At the DFT-HSE06 level, interstitial H near the interface of SiO2 on Si(110) (5.2 Å into the amorphous SiO2 from interface 2, bonded to 1 O at charge +1, bonded to 1 Si at charge -1) (remark: one site in one model; a lower state of another sort isn't counted; this method missed its lab check) shows a Hubbard U of the defect level, U_eff, with q = 0 as the middle charge state of -1.05 eV.

At the DFT-HSE06 level, an N vacancy near the interface of Al₀.₂₅Ga₀.₇₅N strained in-plane to the GaN(0001) lattice (4.1 Å into the Al0.25Ga0.75N from interface 2, the N face, (000-1), of GaN against Al0.25Ga0.75N, at a site bonded to 1 Al + 3 Ga) (remark: one site in one model; this method missed its lab check) shows a Hubbard U of the defect level, U_eff, with q = +2 as the middle charge state of -0.10 eV, a Hubbard U of the defect level, U_eff, with q = +1 as the middle charge state of 2.72 eV and a Hubbard U of the defect level, U_eff, with q = 0 as the middle charge state of 0.17 eV.

At the HSE06 (relaxed in HSE06) level, interstitial O in amorphous In-Ga-Zn-O with an In:Ga:Zn atomic ratio of 2:1:3 (at a site where it rests at charge 0 as a peroxide ion, with O bonded to Zn at 1.99 Å, Zn at 2.01 Å, Zn at 2.41 Å, and O bonded to Zn at 2.05 Å, Zn at 2.18 Å, In at 2.27 Å) (remark: a learned potential made the glass; not checked against measurements, and a related check on crystals missed; one site in one model; includes a lasting rearrangement of the glass) shows an effective U parameter (correlation energy) of -0.54 eV.

According to DFT-r2SCAN, interstitial O in amorphous InGaZnO4 of low density (5.24 g/cm³) (at a site where it rests at charge 0 as a peroxide ion, with O bonded to Ga at 1.91 Å, Ga at 1.95 Å, and O bonded to In at 2.17 Å) (remark: a learned potential made the glass; not checked against measurements, and a related check on crystals missed; a single hole may be bound too weakly; one site in one model; a lower form of another sort isn't counted) has an effective U parameter (correlation energy) of -0.58 eV.

According to HSE06 (relaxed in HSE06), an O₂ molecule at an interstitial site in amorphous InGaZnO with an In:Ga:Zn ratio of 4:1:1 (site adjoining a void, optimized at q = 0 to O₂ of spin multiplicity 3, one O with a 2.33 Å bond to Zn, the other with no M–O bond) (remark: a learned potential made the glass; not checked against measurements, and a related check on crystals missed; one site in one model) has an effective U parameter (correlation energy) of -0.14 eV.

According to DD-PBE0, interstitial O in amorphous In-Ga-Zn oxide (In:Ga:Zn = 2:1:2) (at a site where it rests at charge 0 as a peroxide ion, with O bonded to Zn at 1.95 Å, In at 2.14 Å, and O bonded to In at 2.17 Å, In at 2.34 Å) (remark: a learned potential made the glass; not checked against measurements, and a related check on crystals missed; a single hole may be bound too weakly; one site in one model) has an effective U parameter (correlation energy) of -0.94 eV.

At the DFT-r2SCAN level, interstitial O in amorphous In-Ga oxide (In:Ga = 1:5) (at a site where it rests at charge 0 as a peroxide ion, with O bonded to Ga at 1.94 Å, Ga at 1.95 Å, and O bonded to Ga at 1.94 Å) (remark: a learned potential made the glass; not checked against measurements, and a related check on crystals missed; a single hole may be bound too weakly; one site in one model; includes a lasting rearrangement of the glass) shows an effective U parameter (correlation energy) of -0.79 eV.

According to DFT-r2SCAN, N on O's site in amorphous In-Ga-Zn oxide (In:Ga:Zn = 1:4:1) (mean over sites) (remark: a learned potential made the glass; not checked against measurements, and a related check on crystals missed; a single hole may be bound too weakly) has an effective U parameter (correlation energy) of 0.31 eV.

According to DFT-r2SCAN, interstitial H near the GeO₂/Ge(001) interface (1.7 Å inside a-GeO₂ from interface 1, coordinated by 1 O (q = +1) or 1 H (q = -1)) (remark: one site in one model; its rebonding leaves an atom further out short of a bond; the defect moves or rebonds away from this site; the H stays a proton, with its electrons on the stack's own atoms; its depth differs with its charge; the same calculation in HSE06 missed its lab check) has a Hubbard U of the defect level, U_eff, with q = 0 as the middle charge state of -0.55 eV.

According to HISS, a-InGaZnO (In:Ga:Zn = 4:2:3) with one O atom replaced by N (per-site values, averaged) (remark: a learned potential made the glass; not checked against measurements, and a related check on crystals missed; a single hole may be bound too weakly) has an effective U parameter (correlation energy) of 0.32 eV.

At the DFT-HSE06 level, nitrogen substituting for oxygen in amorphous indium zinc oxide with In:Zn = 2:1 (per-site values, averaged) (remark: a learned potential made the glass; not checked against measurements, and a related check on crystals missed; a single hole may be bound too weakly) shows an effective U parameter (correlation energy) of -0.29 eV.

According to TASK, an S vacancy near the interface of amorphous SiO2 on monolayer MoS2 (1.5 Å into the monolayer MoS2 from interface 2, at a site bonded to 3 Mo) (remark: one site in one model; the defect moves or rebonds away from this site; includes a wider rearrangement of the stack; not converged with the cell's size; the same calculation in HSE06 missed its lab check) has a Hubbard U of the defect level, U_eff, with q = +1 as the middle charge state of 1.60 eV.

At the HISS level, a near-interfacial C_i defect in the SiO₂-on-4H-SiC(11̄00) structure (1.1 Å into the amorphous SiO2 from interface 1, bonded to 1 C + 1 O at charge +2, bonded to 1 O + 2 Si at charge -2) (remark: one site in one model; includes a wider rearrangement of the stack; the same calculation in HSE06 missed its lab check) shows a Hubbard U of the defect level, U_eff, with q = 0 as the middle charge state of 0.91 eV.

At the HSE06 (relaxed in HSE06) level, an O₂ molecule at an interstitial site in amorphous InGaZnO with an In:Ga:Zn ratio of 3:2:1 (next to a void, where at charge 0 it settles as molecular O₂ in the triplet state, one O lacking metal bonds and the other forming a 2.58 Å bond to In) (remark: a learned potential made the glass; not checked against measurements, and a related check on crystals missed; one site in one model) shows an effective U parameter (correlation energy) of 0.39 eV.

At the HISS level, a threefold-coordinated N with a dangling bond (bonded to two Si and one Ga) near Si₃N₄/GaN interfaces on polar GaN faces (interface 1, GaN (0001) (Ga face)/amorphous Si₃N₄, d = 1.1 Å into the Si₃N₄) (remark: one site in one model; the same calculation in HSE06 missed its lab check) shows a Hubbard U of the defect level, U_eff, with q = 0 as the middle charge state of 0.35 eV.

At the DFT-HSE06 level, oxygen vacancy near the a-SiO₂/a-InGaZnO₄ interface (site in the amorphous SiO₂ film, 1.6 Å off interface 1, bonds to 2 silicon and 1 zinc) (remark: one site in one model; a nearby site is lower; a lower state of another sort isn't counted; this method missed its lab check) shows a Hubbard U of the defect level, U_eff, with q = +1 as the middle charge state of -3.69 eV.